MACE-MPA-0 (machine-learned potential) run on orthorhombic Mo₂Co₃Pt₃ (space group Pmmm, no. 47) finished: E_form = -0.06 eV per atom